Simulation summary

Crystal, Space group, System, experiment, Functional, Remark, Result
H1 Se2 Ta1, R3m, -, -, GW (G0W0 from HSE06), -, calculated smallest direct gap 3.013 eV
Fe1 La2 Sn1, R3m, -, -, HSE, not the ground state; doubtful: it relaxed to a cell whose proportions differ from the given one's by over 8%; without LO-TO splitting, highest zone-center phonon 199 cm⁻¹
AuAlS2, I4/mcm, -, -, GGA-PBEsol, -, formation energy -0.54 eV per atom
Hf4 In1 N2 Pt1, P-6m2, -, -, HSE, -, formation energy -1.20 eV per atom
Bi2 Br1 I1 Se2, Pm, -, -, HSE06+D3(BJ), -, highest zone-centre vibration of the computed cell 186.8 cm⁻¹; energy of mixing from BiSeI and BiSeBr in the P21/m structure 0.036 meV/atom
Co1 Ni2 Zn3, P4/mmm, -, -, PET-OMat-S (machine-learned potential), -, lowest optical phonon at the zone centre (negative if imaginary) 128.4 cm⁻¹
Cl1 H1 O1 Rb2, P21/m, -, -, B1WC, -, calculated band gap 5.08 eV
wurtzite AlN, P63mc, +1% uniaxial strain along [0001], "unstrained AlN (2H, P63mc): band gap = 6.2 eV (direct)", LDA (VWN), -, calculated band gap 4.28 eV
brownmillerite Ba2In2O5, -, -, -, r²SCAN+D3(BJ)-ATM, -, mean electronic relative permittivity 4.160; long-wavelength refractive index (mean over directions) 2.040
Lu2Mn3NiGe4, C222, -, -, r²SCAN, doubtful, shear modulus (Hill average) 49.83 GPa; Young's modulus (Hill average) 125.7 GPa; highest zone-centre vibration of the computed cell 294.0 cm⁻¹; energy of mixing from LuMn2Ge2 and LuNi2Ge2 in the I4/mmm structure 21.86 meV/atom; Poisson's ratio (Hill average) 0.262; longitudinal speed of sound in a polycrystal 4.265 km/s
RhPt2Zn, I-4m2, -, -, GGA-PBEsol, -, density of states within about 0.2 eV of the Fermi level 1.232 states/eV per atom; mean Fermi velocity 2.124 10⁵ m/s; shear modulus (Hill average) 78.38 GPa; Young's modulus (Hill average) 212.2 GPa; elastic constant C11 309.6 GPa; elastic constant C12 210.4 GPa
Cs1 La1 Mo2 O8, P-3m1, -, -, HSE, -, calculated band gap 5.65 eV